With MACE-MPA-0 (machine-learned potential), we obtain for a neutral V_Pt center in L10 NiPt (platinum-rich, 32 atoms/cell) a formation energy of 1.7 eV.
Calculations on a neutral V_O center (next to 3 Ir) in trigonal IrPtO4 (P-3m1, No. 164) (24-site supercell, all Δμ = 0 relative to the elemental phases) with PBE (remark: doubtful: it includes the strain energy of another functional's geometry) yield a formation energy of 2.5 eV.
With PBE, we obtain for a neutral N_i center in beta-silicon nitride (silicon-rich, 28 atoms/cell) a formation energy of 7.1 eV.
Calculations on a neutral Si_Ta center (site 2 of 2) in tetragonal Ta3NbSi4C8 (I-4m2, No. 119) (32-site supercell, all Δμ = 0 relative to the elemental phases) with PBEsol yield a formation energy of -0.9 eV.
Calculations on a neutral V_Pb center in monoclinic MgPb2S2Se (C2/m, No. 12) (30-site supercell, all Δμ = 0 relative to the elemental phases) with PBEsol (remark: doubtful: it includes the strain energy of another functional's geometry) yield a formation energy of 2.1 eV.
With PBE, we obtain for a neutral O_i center in monoclinic ZrTi3O8 (Cm, No. 8) (36-site supercell, all Δμ = 0 relative to the elemental phases) (remark: doubtful: it includes the strain energy of another functional's geometry) a formation energy of 1.2 eV.
Calculations on a neutral V_Te center (site 4 of 4) in orthorhombic Mo3ReTe8 (Pmm2, No. 25) (24-site supercell, all Δμ = 0 relative to the elemental phases) with optB88-vdW (remark: doubtful: it includes the strain energy of another functional's geometry) yield a formation energy of 2.6 eV.
With MACE-MPA-0 (machine-learned potential), we obtain for a neutral Mg_Zn center (site 1 of 2) in orthorhombic MgZn3O4 (Amm2, No. 38) (32-site supercell, all Δμ = 0 relative to the elemental phases) a formation energy of -2.4 eV.
With LDA, we obtain for a neutral V_Pd center in tetragonal CaPd2P2 (I4/mmm, No. 139) (25-site supercell, all Δμ = 0 relative to the elemental phases) (remark: doubtful: it includes the strain energy of another functional's geometry) a formation energy of 1.3 eV.
Calculations on a neutral Li_i center in tetragonal HfGeSi4N8 (I-4, No. 82) (28-site supercell, all Δμ = 0 relative to the elemental phases) with PBE (remark: doubtful: it includes the strain energy of another functional's geometry) yield a formation energy of 2.2 eV.
Calculations on a neutral Li_In center in cubic Li2AgIn (F-43m, No. 216) (32-site supercell, all Δμ = 0 relative to the elemental phases) with PBEsol yield a formation energy of 0.8 eV.
Calculations on a neutral Si_N center in chalcopyrite magnesium silicon nitride (32-site supercell, all Δμ = 0 relative to the elemental phases) with rSCAN (remark: doubtful: it includes the strain energy of another functional's geometry) yield a formation energy of 8.3 eV.
Calculations on a neutral H_i center in orthorhombic Nb2S3Te (Pmn2_1, No. 31) (24-site supercell, all Δμ = 0 relative to the elemental phases) with r²SCAN (remark: doubtful: it includes the strain energy of another functional's geometry) yield a formation energy of -0.4 eV.
With PBE, we obtain for a neutral N_i center in aluminum nitride (nitrogen-rich, 48 atoms/cell) a formation energy of 4.7 eV.
Calculations on a neutral V_Zr center in rhombohedral Al4Zr2C5 (R-3m, No. 166) (33-site supercell, all Δμ = 0 relative to the elemental phases) with BLYP (remark: doubtful: it includes the strain energy of another functional's geometry) yield a formation energy of 7.3 eV.
With PBE+D4, we obtain for a neutral V_In center in hexagonal InGaTe2 (P-6m2, No. 187) (32-site supercell, all Δμ = 0 relative to the elemental phases) (remark: doubtful: it includes the strain energy of another functional's geometry) a formation energy of 1.9 eV.
Calculations on a neutral V_Zr center in orthorhombic HfZrTi2N4 (Pmmm, No. 47) (32-site supercell, all Δμ = 0 relative to the elemental phases) with PET-OMat-S (machine-learned potential) yield a formation energy of 3.2 eV.
With SevenNet-0+D3(BJ) (machine-learned potential), we obtain for a neutral V_Ge center in rutile germania (germanium-rich, 24 atoms/cell) a formation energy of 12.0 eV.
With PBEsol, we obtain for a neutral V_Ag center in chalcopyrite silver aluminium selenide (32-site supercell, all Δμ = 0 relative to the elemental phases) a formation energy of 0.8 eV.
With PBEsol, we obtain for a neutral V_N center in rhombohedral Hf2Zr2C3N (R-3m, No. 166) (32-site supercell, all Δμ = 0 relative to the elemental phases) a formation energy of 3.7 eV.
Calculations on a neutral V_Br center in trigonal ZrTiBr3Cl3 (P31m, No. 157) (24-site supercell, all Δμ = 0 relative to the elemental phases) with PBE+D3(BJ) yield a formation energy of 3.5 eV.
Calculations on a neutral In_Sc center in trigonal ScPtIn (P31m, No. 157) (27-site supercell, all Δμ = 0 relative to the elemental phases) with MACE-MPA-0 (machine-learned potential) yield a formation energy of 1.6 eV.
Calculations on a neutral V_Al center (next to 10 Al and 2 Cu) in orthorhombic Al2Cu (Pmmm, No. 47) (aluminum-rich, 36 atoms/cell) with PBEsol yield a formation energy of 0.6 eV.
Calculations on a neutral Al vacancy in In2AlN3 (Cmc21) (24-atom cell, from the pure elements) with PET-OMat-S (machine-learned potential) yield a formation energy of 8.6 eV.